Hf1 N4 Ti3 V8 (I4mm) was studied in DFT (LDA), where its mean density of states in a window of roughly ±0.4 eV centred on E_F equals 0.839 states/eV per atom.
Cu2 O5 Sr2 (Pbam) (-1.2% uniaxial strain along [100]) was studied in DFT (r2SCAN), where its mean density of states in a window of roughly ±0.4 eV centred on E_F equals 0.471 states/eV per atom, its E(ε) − E(0) equals 0.837 meV per atom and its stress along the uniaxial loading direction (positive for tension) equals -1.777 GPa.
Within optB86b-vdW, Ag2 Al8 Ni2 Ru1 W3 (Fmmm) is found to have a mean density of states in a window of roughly ±0.4 eV centred on E_F of 0.442 states/eV per atom.
Within WC+SOC, Ag1 Cu3 Hf4 Mg4 Zn4 (P-43m) (remark: doubtful) is found to have a mean density of states in a window of roughly ±0.4 eV centred on E_F of 0.382 states/eV per atom.
Mn1 Ni1 Pd6 S8 (P2/m) (-0.5% uniaxial strain along [100]) was studied in BEEF-vdW, where its mean density of states in a window of roughly ±0.4 eV centred on E_F equals 0.296 states/eV per atom, its spin polarisation in the vicinity of the Fermi level equals -20.15 % and its largest single-site spin moment (m_max) equals 3.727 Bohr magnetons.
Within EV93, Pd2 Se3 Te1 (Pc) (+1.5% biaxial strain in the (010) plane, other dimensions held) is found to have a mean density of states in a window of roughly ±0.4 eV centred on E_F of 0.584 states/eV per atom.
Ir1 Ti2 (Fd-3m) was studied in DFT (PBEsol), where its mean density of states in a window of roughly ±0.4 eV centred on E_F equals 1.254 states/eV per atom.
Within DFT (LDA), G-phase MnAl12 (at 5 GPa) is found to have a mean density of states in a window of roughly ±0.4 eV centred on E_F of 0.275 states/eV per atom.